Within DFT (r2SCAN), CrSb₂F [I4/mmm] is found to have a largest local spin moment inside an integration sphere of 3.56 μB.
Within r²SCAN+U+rVV10, Rb2WBr2F4 [I4/mmm] is found to have a largest local spin moment inside an integration sphere of 0.88 μB.